Calculated properties

* LiNi4Zn8 in I4/mmm, tetragonal, (110) face, no spin: DFT (r2SCAN) surface energy 1.51 J/m2